[r2SCAN+rVV10 with HSE06 band edges] Mg2CdSe3 (Cc), substitutional thulium on the cadmium site (Tm_Cd), in the growth that favours it most: ΔHf (EF = E_VBM + Eg/2) = 0.66 eV